tetragonal Ga₄P₂BiSb in P4̄m2 by r²SCAN → frequency of the lowest Γ-point optical mode (negative values denote imaginary frequencies) 42.47 cm⁻¹
trigonal HgBe₅S₃Se₃ in P3m1 by GGA-PBEsol → me* 0.43 m_0